First-principles data

r²SCAN predicts that Zr2TiCo6P6 [Fmmm] has an average distance between Ti and its 16 nearest neighbours of 2.877 angstrom.